{"compound": "MnTcBr6", "space_group": "P-31m", "method": "r²SCAN+U+rVV10", "electron density of states mass [m_e]": 8.0, "effective density of conduction states at 300 K [per cm³]": 5.7e+20, "distance to the next conduction band of its spin [eV]": 0.02, "hole mass [m_e]": 3.2, "hole density of states mass [m_e]": 6.3, "effective density of valence states at 300 K [per cm³]": 4e+20}
{"compound": "Ba2(OH)2IBr", "space_group": "P3m1", "method": "r2SCAN", "electron density of states mass [m_e]": 0.41, "effective density of conduction states at 300 K [per cm³]": 6.6e+18, "distance to the next conduction band [eV]": 0.62, "hole mass [m_e]": 2.1, "hole density of states mass [m_e]": 4.8, "effective density of valence states at 300 K [per cm³]": 2.6e+20}
{"compound": "Rb3NaCu2P2", "space_group": "Pm", "method": "r²SCAN+rVV10", "electron density of states mass [m_e]": 0.53, "effective density of conduction states at 300 K [per cm³]": 9.7e+18, "distance to the next conduction band [eV]": 0.35, "hole mass [m_e]": 3.5, "hole density of states mass [m_e]": 6.7, "effective density of valence states at 300 K [per cm³]": 4.3e+20}
{"compound": "Nb₂RuPtSn₂", "space_group": "No. 122", "method": "r2SCAN", "electron density of states mass [m_e]": 0.67, "effective density of conduction states at 300 K [per cm³]": 1.4e+19, "distance to the next conduction band [eV]": 0.00, "hole mass [m_e]": 1.2, "hole density of states mass [m_e]": 3.9, "effective density of valence states at 300 K [per cm³]": 2e+20}
{"compound": "Zr₂N₂S", "space_group": "No. 194", "method": "r2SCAN", "electron density of states mass [m_e]": 0.75, "effective density of conduction states at 300 K [per cm³]": 1.6e+19, "distance to the next conduction band [eV]": 0.38, "hole mass [m_e]": 0.51, "hole density of states mass [m_e]": 0.50, "effective density of valence states at 300 K [per cm³]": 8.8e+18}
{"compound": "C16H12FeN8", "space_group": "C2/c", "method": "r²SCAN+rVV10", "electron density of states mass [m_e]": 8.8, "effective density of conduction states at 300 K [per cm³]": 6.6e+20, "distance to the next conduction band [eV]": 0.00, "hole mass [m_e]": 12, "hole density of states mass [m_e]": 14, "effective density of valence states at 300 K [per cm³]": 1.3e+21}
{"compound": "MgMnWO₆", "space_group": "No. 102", "method": "r²SCAN+U", "electron density of states mass [m_e]": 1.3, "effective density of conduction states at 300 K [per cm³]": 3.7e+19, "distance to the next conduction band of its spin [eV]": 0.27, "hole mass [m_e]": 1.9, "hole density of states mass [m_e]": 1.8, "effective density of valence states at 300 K [per cm³]": 6.2e+19}
{"compound": "PdN₂F₂", "space_group": "No. 12", "method": "r²SCAN+rVV10", "electron density of states mass [m_e]": 20, "effective density of conduction states at 300 K [per cm³]": 2.3e+21, "distance to the next conduction band [eV]": 2.71, "hole mass [m_e]": 3.4, "hole density of states mass [m_e]": 4.9, "effective density of valence states at 300 K [per cm³]": 2.7e+20}
{"compound": "KLiHgTe₂", "space_group": "No. 119", "method": "r²SCAN+rVV10", "electron density of states mass [m_e]": 0.14, "effective density of conduction states at 300 K [per cm³]": 1.4e+18, "distance to the next conduction band [eV]": 2.12, "hole mass [m_e]": 0.50, "hole density of states mass [m_e]": 1.5, "effective density of valence states at 300 K [per cm³]": 4.6e+19}
{"compound": "Sr₃Te₂S", "space_group": "No. 139", "method": "r²SCAN+rVV10", "electron density of states mass [m_e]": 0.54, "effective density of conduction states at 300 K [per cm³]": 1e+19, "distance to the next conduction band [eV]": 0.52, "hole mass [m_e]": 0.59, "hole density of states mass [m_e]": 1.0, "effective density of valence states at 300 K [per cm³]": 2.7e+19}
{"compound": "BiGaO₃", "space_group": "No. 148", "method": "r²SCAN+rVV10", "electron density of states mass [m_e]": 3.7, "effective density of conduction states at 300 K [per cm³]": 1.8e+20, "distance to the next conduction band [eV]": 0.65, "hole mass [m_e]": 1.7, "hole density of states mass [m_e]": 6.4, "effective density of valence states at 300 K [per cm³]": 4.1e+20}
{"compound": "BaAg₆O₄", "space_group": "No. 52", "method": "r2SCAN", "electron density of states mass [m_e]": 1.4, "effective density of conduction states at 300 K [per cm³]": 4.2e+19, "distance to the next conduction band [eV]": 0.27, "hole mass [m_e]": 2.7, "hole density of states mass [m_e]": 3.3, "effective density of valence states at 300 K [per cm³]": 1.5e+20}
{"compound": "C12H28N6NiO6", "space_group": "P-1", "method": "r²SCAN+rVV10", "electron density of states mass [m_e]": 6.7, "effective density of conduction states at 300 K [per cm³]": 4.4e+20, "distance to the next conduction band of its spin [eV]": 0.06, "distance to the conduction bottom of the other spin [eV]": 0.03, "hole mass [m_e]": 4.8, "hole density of states mass [m_e]": 3.4}
{"compound": "diantimony tritelluride (Sb₂Te₃)", "space_group": "No. 12", "method": "r²SCAN+rVV10", "electron density of states mass [m_e]": 0.36, "effective density of conduction states at 300 K [per cm³]": 5.5e+18, "distance to the next conduction band [eV]": 0.40, "hole mass [m_e]": 0.18, "hole density of states mass [m_e]": 0.40, "effective density of valence states at 300 K [per cm³]": 6.3e+18, "experimental value": "Sb2Te3 (R-3m): hole mass 0.34 m_e (300 K)"}
{"compound": "C₁₂H₁₂Br₂Cl₂CuN₂", "space_group": "No. 2", "method": "r²SCAN+rVV10", "electron density of states mass [m_e]": 12, "effective density of conduction states at 300 K [per cm³]": 1e+21, "distance to the next conduction band of its spin [eV]": 1.34, "distance to the conduction bottom of the other spin [eV]": 1.35, "hole mass [m_e]": 50, "hole density of states mass [m_e]": 11}
{"compound": "RbCeF₄", "space_group": "No. 62", "method": "r²SCAN+U", "electron density of states mass [m_e]": 32, "effective density of conduction states at 300 K [per cm³]": 4.5e+21, "distance to the next conduction band of its spin [eV]": 0.00, "distance to the conduction bottom of the other spin [eV]": 0.88, "hole density of states mass [m_e]": 24, "effective density of valence states at 300 K [per cm³]": 2.9e+21}